| crystal | space group | case | theory | remark | relative energy vs. Fm-3m ordering [meV per atom] |
|---|---|---|---|---|---|
| TaZrK₂N₆ | P4/mmm | P4/mmm atomic arrangement with 33% mixed pairs | HSE | doubtful: it includes the strain energy of another functional's geometry | 25.14 |
| MnBa₂TeO₆ | P4/mmm | P4/mmm atomic arrangement with 67% mixed pairs | HSE | doubtful: it includes the strain energy of another functional's geometry | 116.9 |
| SnCo₂Hf | Pm-3m | - | MS-B86bl | doubtful: it includes the strain energy of another functional's geometry | 160.5 |
| AgHfF₆ | P4/mmm | P4/mmm atomic arrangement with 33% mixed pairs | PET-OMAD-S (machine-learned potential) | - | 59.68 |
| SnTiBa₂O₆ | P4/mmm | P4/mmm atomic arrangement with 67% mixed pairs | GGA-PBEsol | - | 7.597 |
| Sr2HfNiO6 | P4/mmm | P4/mmm order with 33% unlike pairs | MACE-MPA-0 (machine-learned potential) | - | -1.268 |
| AgRh₂Ge | P4/mmm | P4/mmm atomic arrangement with 67% mixed pairs | RPA@r2SCAN | - | 75.62 |
| GaNi₂Mg | P4₂/mmc | - | r2SCAN+rVV10 | doubtful | 19.83 |